Ga2AlN3 (P3m1)
functional: PBEsol
hole mass (harmonic mean over directions): 0.603 m_e

InGa3O6 (R3)
functional: PBEsol
remark: doubtful
hole mass (harmonic mean over directions): 1.504 m_e

LiLaHfTiO6 (F-43m), under 5 GPa
functional: PBE
remark: doubtful
hole mass (harmonic mean over directions): 1.438 m_e

InSn2NbO6 (P4/mmm)
functional: PBEsol
remark: doubtful
hole mass (harmonic mean over directions): 0.660 m_e

PbZrO3 (P4mm), +2% biaxial strain in the (001) plane
functional: r2SCAN+rVV10
hole mass (harmonic mean over directions): 0.631 m_e

BaCuOF (P4/nmm)
functional: PBE
remark: doubtful
hole mass (harmonic mean over directions): 3.952 m_e

Ba3Al2TiO8 (Cm)
functional: PBEsol
remark: doubtful
hole mass (harmonic mean over directions): 3.135 m_e

BaSrSnTiO6 (Pmm2)
functional: PBE
remark: doubtful
hole mass (harmonic mean over directions): 1.148 m_e

Ge2SiN4 (R3m)
functional: PBEsol
hole mass (harmonic mean over directions): 0.683 m_e

LiAgGa2S4 (I-42m), +2.4% biaxial strain in the (001) plane, other dimensions held
functional: PBEsol+D3
hole mass (harmonic mean over directions): 0.607 m_e

SnGeSiN4 (Cm)
functional: PBE+D3(BJ)
hole mass (harmonic mean over directions): 0.685 m_e

HfSnO4 (P2/c), -3.6% biaxial strain in the (010) plane, other dimensions held
functional: PBE
remark: doubtful
hole mass (harmonic mean over directions): 3.443 m_e